Computed values

- InNbBr5 (Imma, #74): PBEsol+DMFT calculated band gap 0.00 eV
- NiCu6In (P-6m2, #187): r²SCAN volume 12.5 Å³ per atom
- CuAlF4 (P-43m), at 6 GPa: GW (G0W0 from LDA) calculated smallest direct gap 4.200 eV
- In3BSb4 (R-3m, #166), at 6 GPa: PET-OMat-S (machine-learned potential) volume 23.2 Å³ per atom
- Ni2Au2In5Bi (P3m1): r²SCAN+rVV10 volume 20.7 Å³ per atom
- PbHg2Se2Te (Immm, #71): GGA-PBEsol energy of formation -0.21 eV per atom
- ZrSn3S7Se (R3m, #160): MACE-MPA-0 (machine-learned potential) bulk modulus 35 GPa
- AgCu2AlTe4 (I-42m): HSE volume 27.8 Å³ per atom
- C2H6Zn (P21/c), at 1 GPa: HSE06+D3 lattice constant a 6.872 Å, lattice constant b 7.090 Å, lattice constant c 7.622 Å, density 1.962 g/cm³, mean distance to the nearest neighbour 1.185 Å, shortest distance from H to its first shell of neighbours 1.090 Å
- InCuO (P21/m): r²SCAN shortest distance from Cu to its first shell of neighbours 1.829 Å, longest distance from Cu to its first shell of neighbours 1.873 Å
- B5P2AsSb2 (P1, #1), P1 order with 56% unlike pairs: HSE energy of formation -0.03 eV per atom
- HfFe4Zn2Ge (P4/mmm): GGA-PBEsol (remark: doubtful: it relaxed to a cell whose proportions differ from the given one's by over 8%) bulk modulus 183 GPa
- BaAg2Ga (R-3m, #166): r²SCAN+D3(BJ) calculated band gap 0.00 eV
- Hg4S2SeTe (P3m1): PET-MAD-S 1.6 (machine-learned potential) shear modulus (Hill average) 14.11 GPa, Young's modulus (Hill average) 38.48 GPa, elastic constant C11 65.92 GPa, elastic constant C12 39.02 GPa, elastic constant C13 32.92 GPa, elastic constant C33 81.34 GPa
- Mg4RhPd2Ag (R-3m, #166), +3% biaxial strain in the (0001) plane: vdW-DF3-opt1 density of states within about 0.2 eV of the Fermi level 0.429 states/eV per atom
- C13H11Br2N2Sb (Cm, #8): r²SCAN+D3(BJ) calculated band gap 2.24 eV
- TaFe6Ga (P4/mmm), +3% uniaxial strain along [001]: GGA-PBEsol lattice constant a 3.512 Å, lattice constant c 7.819 Å, density 10.09 g/cm³, mean distance to the nearest neighbour 2.483 Å, shortest distance from Ta to its first shell of neighbours 2.483 Å, longest distance from Ta to its first shell of neighbours 2.691 Å
- C6H8As2 (P21/c), at 2 GPa: HISS+SOC calculated band gap 1.88 eV
- Sr3VN3 (Cmcm): PET-OMat-S (machine-learned potential) energy of formation -0.95 eV per atom
- Sn3As2Se6 (P-31m, #162): MACE-MPA-0 (machine-learned potential) elastic constant C44 23.78 GPa, Poisson's ratio (Hill average) 0.369, longitudinal speed of sound in a polycrystal 3.263 km/s, transverse speed of sound in a polycrystal 1.488 km/s, elastic Debye temperature 165.5 K
- IrGe (P21/c, #14): GGA-PBEsol density of states within about 0.2 eV of the Fermi level 0.139 states/eV per atom, shear modulus (Hill average) 80.86 GPa, Young's modulus (Hill average) 213.4 GPa, Poisson's ratio (Hill average) 0.320, longitudinal speed of sound in a polycrystal 4.537 km/s, transverse speed of sound in a polycrystal 2.335 km/s
- Sr2AuGa (Amm2, #38): r²SCAN calculated band gap 0.00 eV
- MgCdHg2Te4 (R3m, #160): HLE17 calculated smallest direct gap 0.486 eV
- Cr5Ir (P4/mmm, #123): MACE-MPA-0 (machine-learned potential) bulk modulus 202 GPa
- AgIrS2 (P-3m1): GGA-PBEsol (remark: doubtful) hole mass (harmonic mean over directions) 0.332 m_e
- KRb5Au2Br4 (C2/m): HSE bulk modulus 11 GPa
- ZnIn4As4S (R3m), on the lattice of ZnGa4As4S: EV93 calculated smallest direct gap 0.742 eV
- MoRhCoCu (F-43m, #216): r²SCAN-L (remark: not the ground state) volume 13.2 Å³ per atom
- Rb2TiWN4 (I-4, #82): WC hole mass (harmonic mean over directions) 0.666 m_e
- VTi5C6 (C2/m), +1.5% biaxial strain in the (100) plane: MACE-MPA-0 (machine-learned potential) volume 10.1 Å³ per atom
- TiIr2 (Fd-3m, #227): GGA-PBEsol (remark: without LO-TO splitting) top optical phonon 293 cm⁻¹
- MoCo2Ti (I4/mmm), at 10 GPa: r²SCAN lattice constant a 3.743 Å, lattice constant c 6.970 Å, density 8.898 g/cm³, mean distance to the nearest neighbour 2.557 Å, shortest distance from Co to its first shell of neighbours 2.557 Å, longest distance from Co to its first shell of neighbours 2.647 Å